Calculated properties

Calculations on Ta2Nb4Mo3W3 (space group I4/mmm, #139) with vdW-DF2 (remark: doubtful: it includes the strain energy of another functional's geometry) yield a TaNb2Mo3–TaNb2W3 mixing energy (P4/mmm endmembers as reference) of 1.414 meV per atom.